Computed values

When a neutral V_O center (site 4 of 9) in La5YO9 (space group Cm, No. 8) (45-atom supercell) is calculated with PBE0, the computed widest DOS gap near the Fermi level EF is 3.878 eV and the computed ε(lowest unoccupied) − ε(highest occupied) is 2.117 eV.
We ran PBE+D3(BJ) on a Bi_W center (next to 6 Se) in ordered WSe1.5Te0.5 (space group P3m1, No. 156) (1 of 8 replaced) and found that its computed widest DOS gap near the Fermi level EF is 0.319 eV and its computed ε(lowest unoccupied) − ε(highest occupied) is 0.000 eV.
When unstrained ZrO2 (phase not stated) is measured, the band gap is 5.8 eV. We ran PBE0@PBE on zirconia (space group Ccce, No. 68) (at a (110) biaxial strain of -3.6%) and found that its computed widest DOS gap near the Fermi level EF is 6.579 eV and its computed ε(lowest unoccupied) − ε(highest occupied) is 6.579 eV.
We ran GGA-PBEsol on a Hf_Ta center (5-fold site) in TaNbO5 (space group Pmm2, No. 25) (1 of 4 replaced) and found that its computed widest DOS gap near the Fermi level EF is 1.723 eV and its computed ε(lowest unoccupied) − ε(highest occupied) is 0.000 eV.